| Compound | Space group | Case | Method | Remark | Result |
|---|---|---|---|---|---|
| one oxygen atom introduced into the amorphous ZrB₂ structure | - | averaged over supercells, no ZPE correction | RPBE on rescaled r2SCAN geometries | not checked against measurements; a cell of the glass isn't fully settled; the settled glass's own saddles weren't calculated, which makes the barrier unsure; for H in metallic glasses such barriers are mostly above the measured ones; a learned potential made the glass | permeation activation energy (per atom, referenced to gas-phase triplet O₂) -0.82 eV |
| zincite (zinc oxide) | - | defect pair of a Cu-on-Zn substitution and a Zn monovacancy (Cu_{Zn}–V_{Zn}), spin state with total moment 3 μB for defect charge 0 and 2 μB for defect charge -1 | r2SCAN + one-dimensional multiphonon theory with HSE06 coupling | such values missed their lab check badly, and real capture can be far faster | direct multiphonon electron capture cross-section at room temperature, charge state 0 2.2e-20 cm² |
| amorphous 3:1:1 indium-gallium-zinc oxide | - | In atom (bonded to 6 O; to 5 O without the defect; 2.91 Å from the defect) at interstitial H (charge -1; as a hydroxyl; nearest metals Zn at 2.4 Å, Zn at 2.7 Å, In at 2.7 Å, In at 2.9 Å and In at 2.9 Å) | HSE06 on r2SCAN geometries | such values missed their lab check, which had only other elements; a learned potential made the glass; metals trap two of the electrons, and in HSE06 such forms are almost never as stable as charge +1; includes a lasting rearrangement of the glass; the sign means little, as η is near 1 | quadrupole coupling constant C_Q of ¹¹⁵In -225 MHz |
| hydroxylated m-ZrO₂(1̄11) at a bridging OH coverage of 4.5 nm⁻² | - | C atom (bonded to 2 H, O and C) of intact adsorbed SiMe3(OEt), adsorption density 0.75 nm⁻² | PBEsol ΔSCF on r2SCAN+rVV10 geometries | not checked against measurements; a bond of the surface opens | core-level C 1s binding-energy shift (relative to C bonded to 2 H, O and C in gaseous SiMe3(OEt)) -0.29 eV |
| first saddle point for aqueous H₃PO₄/H₃O⁺ cleavage of the Si-N bond of Si(NH₂)₃-NH₂, a cluster model of SiN_x, with H₃PO₄ as the etchant | - | 3 further explicit waters, etchant at 1 mol/L, its parts already together, associative path; at this point: Si-O forms | ωB97M-V/SMD//B3LYP-D4 | - | Wiberg bond index of the forming Si–O bond 0.04 |
| bcc Mo Σ3(111)[11̄0] symmetric tilt grain boundary with interstitial B | - | one boron atom for every 0.17 nm² of grain boundary, elongated normal to it at 0 K with transverse dimensions constrained, 30-site bicrystal of least width 4.5 Å, boundaries separated by 14 Å, strain based on the clean bicrystal's length, positive values tensile | RPBE | not fully relaxed | normal stress under 21% tensile strain 17.6 GPa; normal stress under 24% tensile strain 17.6 GPa |
| trivalent silicon defect bonded to three carbon atoms near the interface of SiO₂ on the polar faces of 4H-SiC | - | 0.8 Å into the 4H-SiC from interface 1, the Si face, (0001), of 4H-SiC against SiO2, total charge 0, reaction: among the atoms of Si-H + H2S, a step that breaks Si-H and S-H and forms Si-H, Si-S and O-H | r2SCAN+rVV10 + transition-state theory with a kT/h prefactor | one path at one site in one model; a more direct path may be much lower; not checked against measurements | base-10 logarithm of the zero-point-corrected forward rate in s⁻¹ at 125 °C -3.9; base-10 logarithm of the zero-point-corrected forward rate in s⁻¹ at 400 °C 3.2; common logarithm of the zero-point-corrected back-reaction rate in s⁻¹ at 125 °C 8.7; common logarithm of the zero-point-corrected back-reaction rate in s⁻¹ at 400 °C 10.7 |
| bare Ag(111) | - | ordered monolayer of the sulfonic acid C6H6O3S (R-SO3H → RSO3* + ½ H2, R = phenyl), 4.63 molecules per nm², 2 per cell | r2SCAN+rVV10 on rev-vdW-DF2 geometries | this kind of calculation missed its lab check; such changes were mostly too negative | change in work function after coating (Δφ) -1.05 eV |
| bond scission in SiClI₃* yielding SiClI₂* + I* on Si-terminated HfSi(210) (axes chosen so that b < c < a) | - | - | optB88-vdW//rev-vdW-DF2 | not checked against measurements; an adsorbate has partly split; a pose with a barely broken bond is lower | reaction energy with each species adsorbed separately -0.64 eV |
| Al(111) (clean surface) | - | O atom (bonded to N, and to Al of the surface) of intact adsorbed NO, adsorption density 0.91 nm⁻² | PBEsol ΔSCF on r2SCAN+rVV10 geometries | its lab check passed, but had no case like this; at best metastable, as a reacted form is lower | EB(O 1s) (EF = 0, calibrated to one experimental line) 530.56 eV |
| MoH on a tetragonal MoSi₂(110) surface terminated by both Mo and Si atoms | - | - | r2SCAN+rVV10//rev-vdW-DF2 | the same calculation in rev-vdW-DF2 missed its lab check | reaction energy for formation from Mo(s) and H₂(g) 1.39 eV |
| amorphous In-Ga oxide (In:Ga = 1:5) | - | O atom (bonded to 3 Ga; 3.09 Å from the defect) at interstitial H (charge -1; as a hydroxyl; nearest metals Ga at 2.3 Å, Ga at 2.5 Å, Ga at 2.6 Å, Ga at 2.7 Å and Ga at 2.9 Å) | DFT (r2SCAN) | such values missed their lab check; a learned potential made the glass; metals trap two of the electrons, and in HSE06 such forms are almost never as stable as charge +1; includes a lasting rearrangement of the glass | ¹⁷O quadrupolar coupling constant C_Q 4.65 MHz; EFG asymmetry parameter η 0.09 |
| gas-phase dissociative ionization e⁻ + Co(EtCp)F → CoF + EtCp⁺ + 2 e⁻ | - | - | B2GP-PLYP-D3(BJ)//ωB97X-D3(BJ) | not checked against measurements; a ground state's spin is unsure | minimum energy thermochemically required for the reaction at 0 K 11.50 eV |
| Cu(111) (clean surface) | - | surface Cu atom (bonded to 9 Cu, and to Cl of the adsorbate; 0.1 Å above the adsorbate-free surface's top heavy atom; one of 6 alike) beside the adsorbed product of the step SiH2Cl* → SiH2* + Cl* (earlier: SiH2Cl2 dissociates at its bond to Cl), adsorption density 1.14 nm⁻² | r2SCAN on r2SCAN+rVV10 geometries | the product may have lower forms | Q_Bader of Cu (ground state) 0.14 e; final-state Bader charge of Cu, including the core-hole charge 0.64 e; initial-state Cu 2p3/2 CLS range over like atoms (max − min) 0.19 eV |
| a bilayer of GaSe-type In2SeTe (Te-In-In-Se from the bottom) on GaSe-type In2SeTe (Se-In-In-Te from the bottom) in AbbA BaaB stacking | - | sites lettered from the bottom, anions in capitals | HSE06 on r2SCAN+rVV10 geometries | not checked against measurements | theoretical band gap 1.6 eV |
| amorphous 4:1:1 indium-gallium-zinc oxide | - | O atom (bonded to 3 In; 3.86 Å from the defect) at an O vacancy with one H 4.0 Å away (charge -1; as H on metal; the missing O was bonded to 4 In; the metals nearest to the vacant site are In at 1.7 Å, In at 1.9 Å, In at 2.0 Å, Zn at 3.7 Å and Ga at 3.8 Å) | HSE06 on r2SCAN geometries | such values missed their lab check; a learned potential made the glass; metals trap two of the electrons, and in HSE06 such forms are almost never as stable as charge +1 | ¹⁷O quadrupolar coupling constant C_Q 3.84 MHz |
| hcp-Ru STGB (112̄3)[11̄00] with Ge solute | - | substitutional at the most compressed Ru site, one solute per 0.83 nm² | DFT (r2SCAN) | this method missed its lab check | E_seg vs. substitutional solute in bulk Ru (E_seg < 0: segregation favored) -0.17 eV |
| hydroxylated bixbyite Y2O3(111), with 3.1 bridging OH per nm² | - | etch step *Y + *OH + HCl(g) + H2O(g) → *Y-Cl + H2O(g) + H2O(g) (HCl turning OH into H2O, with H2O as the proton's relay), 1.94 nm² surface cell | r2SCAN+rVV10 | - | atomic charge of the reacting Cl atom at the transition state from Bader analysis -0.60 e |
| transition state of the gas-phase abstraction Ir(Me-amd)(CO)2 + O → Ir(CH3NC(CH2)NCH3)(CO)2 + OH | - | triplet path; Me-amd: N,N'-dimethylacetamidinate | ωB97X-D3(BJ) | - | imag. freq. (abs. value) 1942 cm-1; length of the additional Ir-O bond between the two reactants 2.23 Å; MBO of the extra Ir–O bond between the two reactants 0.54; Hirshfeld fragment charge (first reactant) 0.30 e; α minus β electron population on the first reactant's atoms 1.15 |
| Hf₀.₅Zr₀.₅O₂, tetragonal, S.G. P42/nmc, cation sites 6.25% Sr and 12.5% Nb | - | unstressed, disorder represented by a single Hf₁₃Zr₁₃Nb₄Sr₂O₆₄ quasirandom cell | DFT (PBEsol) | not checked against measurements; the tetragonal cell is distorted, and is tetragonal only on average | one third of the trace of the optical dielectric tensor 5.36 |
| wurtzite AlN | P63mc | Ni on Al's site, charge -2, 1 unpaired electron | DFT (PBEsol) | sensitive to a small gap between the defect's levels | Ni–N bond-stretching force constant (2 nearest N neighbours) 5.4 eV/Å²; Ni–N bond-stretching force constant k (3rd closest N atom) 5.6 eV/Å²; bond-stretching force constant k between Ni and its 4th closest N atom 0.6 eV/Å² |
| 4H-SiC | P63mc | S on C's site next to interstitial O, 4H polytype, charge +1, spin 1/2, on the quasi-cubic site of C, about C1 symmetry, nucleus: Si with 4 C at 1.81 to 1.89 Å, 1.81 Å from the atom with the most spin | hybrid DFT (HSE06) | this charge is never the stable one; the isotropic part lacks core polarization | isotropic hyperfine interaction with the ²⁹Si nucleus 30.2 MHz; ²⁹Si anisotropic HFCC A_aniso (A∥ = A_iso + 2A_aniso) -1.19 MHz |
| amorphous In-Ga oxide (In:Ga = 2:1) | - | metal atom (of those within 4 Å) whose 1s level changes most at interstitial H (charge +1) | LAK ΔSCF on r2SCAN geometries | not checked against measurements; a learned potential made the glass; without the cell's charged background, about 0.2 eV higher per unit of positive charge; some sites include a lasting rearrangement of the glass | site-averaged Ga 2p CLS (14 Ga sites, site BE minus mean Ga BE in the defect-free film) 0.17 eV; min. ΔBE(Ga 2p) (14 Ga sites, vs. mean Ga BE of the defect-free film) -0.32 eV; XPS binding-energy shift of Ga 2p from the gallium average in the defect-free film (highest value among 14 sites where the probed atom is Ga) 0.35 eV; avg. ΔBE(Ga 2p) (7 sites bonded to 4 O, vs. mean Ga BE of the defect-free film) 0.11 eV; avg. ΔBE(Ga 2p) (4 sites bonded to 5 O, vs. mean Ga BE of the defect-free film) 0.20 eV; avg. ΔBE(Ga 2p) (3 sites bonded to 6 O, vs. mean Ga BE of the defect-free film) 0.24 eV |
| near-interface O dangling bond bonded to two Hf for a-HfO₂ on 1L-WS₂ | - | d_int = 1.5 Å (in a-HfO₂, from interface #2) | HSE06+D3(BJ) | one site in one model; shallow levels aren't counted | lowest-energy charge state when the Fermi level lies at the monolayer WS₂ valence-band edge 1 e; most stable charge state for EF at the CBM of single-layer WS₂ -1 e |